| compound | symmetry | case | method | result |
|---|---|---|---|---|
| tetragonal PtAu<sub>2</sub>Zn | P4/mmm | lattice fixed to that of NiAu<sub>2</sub>Zn | r2SCAN meta-GGA | average nearest-neighbor distance ⟨d<sub>NN</sub>⟩ 2.723 Å; average Pt-site bond length (12 nearest neighbors) 2.749 Å |
| hexagonal AgSn<sub>2</sub> | P6<sub>3</sub>/mmc | lattice fixed to that of AgIn<sub>2</sub> | GGA-PBEsol | average nearest-neighbor distance ⟨d<sub>NN</sub>⟩ 2.870 Å; average Sn-site bond length (12 nearest neighbors) 3.182 Å |
| tetragonal ZnTiN<sub>2</sub> | I-42d | +4.5% biaxial strain in (001), no Poisson relaxation | r2SCAN meta-GGA | average nearest-neighbor distance ⟨d<sub>NN</sub>⟩ 2.004 Å; shortest bond length from Ti to its first coordination sphere 1.962 Å; longest Ti–neighbour distance in the first coordination sphere 1.962 Å |
| trigonal GaAl<sub>2</sub>N<sub>3</sub> | P3m1 | under uniaxial strain of -3% in the [0001] direction, other dimensions fixed | r2SCAN meta-GGA | average nearest-neighbor distance ⟨d<sub>NN</sub>⟩ 1.870 Å; shortest bond length from Ga to its first coordination sphere 1.914 Å; longest Ga–neighbour distance in the first coordination sphere 1.926 Å |
| tetragonal Hf<sub>4</sub>N<sub>3</sub> | I4/mmm | lattice fixed to that of Nb<sub>4</sub>N<sub>3</sub> | r2SCAN meta-GGA | average nearest-neighbor distance ⟨d<sub>NN</sub>⟩ 2.139 Å; mean distance between the Hf site and its first-shell neighbors 2.180 Å |
| chalcopyrite CuInSe2 | I-42d | +2.4% biaxial strain in the (110) plane, other dimensions held | r2SCAN meta-GGA | average nearest-neighbor distance ⟨d<sub>NN</sub>⟩ 2.509 Å; shortest bond length from In to its first coordination sphere 2.650 Å; longest In–neighbour distance in the first coordination sphere 2.661 Å |
| CaAg2GaGe | I4mm | on the lattice of SrAg2GaGe | GGA-PBEsol | average nearest-neighbor distance ⟨d<sub>NN</sub>⟩ 2.714 Å; average Ca-site bond length (16 nearest neighbors) 3.418 Å |
| orthorhombic CdPb<sub>2</sub>Sn<sub>2</sub>Te<sub>5</sub> | Imm2 | lattice fixed to that of MgPb<sub>2</sub>Sn<sub>2</sub>Te<sub>5</sub> | r2SCAN meta-GGA | average nearest-neighbor distance ⟨d<sub>NN</sub>⟩ 3.127 Å; average Cd-site bond length (6 nearest neighbors) 3.107 Å |
| Rh2O3(II)-type Ga<sub>2</sub>O<sub>3</sub> | - | +1% biaxial strain in (010), no Poisson relaxation | HSE06 hybrid DFT | average nearest-neighbor distance ⟨d<sub>NN</sub>⟩ 1.942 Å; shortest bond length from Ga to its first coordination sphere 1.942 Å; longest Ga–neighbour distance in the first coordination sphere 2.153 Å |
| Hf₄AsN₂S | P6̄m2 | same cell size and shape as Hf₄AuN₂S | r2SCAN meta-GGA | average nearest-neighbor distance ⟨d<sub>NN</sub>⟩ 2.391 Å; average As-site bond length (6 nearest neighbors) 2.749 Å |
| hexagonal TaC<sub>2</sub> | P6/mmm | lattice fixed to that of TaB<sub>2</sub> | GGA-PBEsol | average nearest-neighbor distance ⟨d<sub>NN</sub>⟩ 1.995 Å; average C-site bond length (3 nearest neighbors) 1.782 Å |
| hexagonal VNbC<sub>2</sub> | P-6m2 | lattice fixed to that of TaNbC<sub>2</sub> | r2SCAN meta-GGA | average nearest-neighbor distance ⟨d<sub>NN</sub>⟩ 2.136 Å; average V-site bond length (5 nearest neighbors) 2.166 Å |